DFT results

Q: What does r²SCAN give for Nb$_{3}$AlN (space group Cmcm)?
A: The unscreened intraband plasma energy is 3.89 eV, the lowest bare plasma energy over all polarisations is 3.16 eV, the lowest volume plasmon energy E$_{p}$ is 19.68 eV, the opaque-surface solar absorptance α$_{sol}$ is 42 %, the daylight transmission at 10 nm thickness is 18 % and the width of the hyperbolic frequency range is 0.00 eV.

Task: estimate the r²SCAN result for Ca$_{3}$Pd$_{7}$P$_{4}$ (space group C2/m).
Answer: unscreened intraband plasma energy 2.76 eV, lowest bare plasma energy over all polarisations 2.07 eV, lowest volume plasmon energy E$_{p}$ 15.24 eV, opaque-surface solar absorptance α$_{sol}$ 49 %, daylight transmission at 10 nm thickness 34 % and width of the hyperbolic frequency range 0.00 eV

Task: estimate the r²SCAN result for BaTiPt (space group P4/nmm).
Answer: unscreened intraband plasma energy 3.21 eV, lowest bare plasma energy over all polarisations 2.51 eV, lowest volume plasmon energy E$_{p}$ 10.07 eV, opaque-surface solar absorptance α$_{sol}$ 52 %, daylight transmission at 10 nm thickness 30 % and width of the hyperbolic frequency range 0.00 eV

Q: What does r²SCAN give for NiPt$_{2}$Sn$_{4}$ (space group R$\bar{3}$m)?
A: The unscreened intraband plasma energy is 6.10 eV, the lowest bare plasma energy over all polarisations is 4.48 eV, the lowest volume plasmon energy E$_{p}$ is 14.98 eV, the localized surface plasmon resonance quality factor −ε$_{1}$/ε$_{2}$ at 633 nm is 0.12, the opaque-surface solar absorptance α$_{sol}$ is 36 % and the daylight transmission at 10 nm thickness is 21 %.

Q: What does r²SCAN give for MgPt$_{6}$Zn (space group P4/mmm)?
A: The unscreened intraband plasma energy is 6.10 eV, the lowest bare plasma energy over all polarisations is 6.04 eV, the localized surface plasmon resonance quality factor −ε$_{1}$/ε$_{2}$ at 633 nm is 0.28, the opaque-surface solar absorptance α$_{sol}$ is 31 %, the daylight transmission at 10 nm thickness is 16 % and the width of the hyperbolic frequency range is 0.00 eV.

Q: What does r²SCAN give for Hf4ON (space group P21/c)?
A: The unscreened intraband plasma energy is 3.19 eV, the lowest bare plasma energy over all polarisations is 2.48 eV, the lowest volume plasmon energy E$_{p}$ is 17.28 eV, the opaque-surface solar absorptance α$_{sol}$ is 50 %, the daylight transmission at 10 nm thickness is 33 % and the width of the hyperbolic frequency range is 0.00 eV.

Q: What does r²SCAN give for FeRh3Zn2 (space group P4/mmm)?
A: The unscreened intraband plasma energy is 5.14 eV, the lowest bare plasma energy over all polarisations is 2.99 eV, the lowest volume plasmon energy E$_{p}$ is 19.01 eV, the localized surface plasmon resonance quality factor −ε$_{1}$/ε$_{2}$ at 633 nm is 0.01, the opaque-surface solar absorptance α$_{sol}$ is 39 % and the daylight transmission at 10 nm thickness is 20 %.

Q: What does r²SCAN give for ZrNbNiSi$_{2}$ (space group C2/m)?
A: The unscreened intraband plasma energy is 3.13 eV, the lowest bare plasma energy over all polarisations is 3.04 eV, the lowest volume plasmon energy E$_{p}$ is 19.15 eV, the opaque-surface solar absorptance α$_{sol}$ is 47 %, the daylight transmission at 10 nm thickness is 25 % and the width of the hyperbolic frequency range is 0.00 eV.

Q: What does r²SCAN give for LaPdPt$_{4}$ (space group F$\bar{4}$3m)?
A: The unscreened intraband plasma energy is 3.88 eV, the lowest volume plasmon energy E$_{p}$ is 9.99 eV, the opaque-surface solar absorptance α$_{sol}$ is 37 %, the daylight transmission at 10 nm thickness is 16 % and the average interband dielectric loss factor ε″ over the 800–2500 nm band is 46.

Task: estimate the r²SCAN result for Sr$_{2}$Zn$_{4}$InGe$_{3}$ (space group P$\bar{4}$m2).
Answer: unscreened intraband plasma energy 4.49 eV, lowest bare plasma energy over all polarisations 1.28 eV, lowest volume plasmon energy E$_{p}$ 13.00 eV, opaque-surface solar absorptance α$_{sol}$ 44 %, daylight transmission at 10 nm thickness 23 % and width of the hyperbolic frequency range 0.85 eV

Task: estimate the r²SCAN result for TaW$_{4}$Cr (space group P4/mmm).
Answer: unscreened intraband plasma energy 6.47 eV, lowest bare plasma energy over all polarisations 6.09 eV, opaque-surface solar absorptance α$_{sol}$ 37 %, daylight transmission at 10 nm thickness 17 %, width of the hyperbolic frequency range 0.00 eV and average interband dielectric loss factor ε″ over the 800–2500 nm band 34

Q: What does r²SCAN give for HfRuP (space group P-62m)?
A: The unscreened intraband plasma energy is 3.02 eV, the lowest bare plasma energy over all polarisations is 2.05 eV, the lowest volume plasmon energy E$_{p}$ is 21.82 eV, the opaque-surface solar absorptance α$_{sol}$ is 48 %, the daylight transmission at 10 nm thickness is 20 % and the width of the hyperbolic frequency range is 0.00 eV.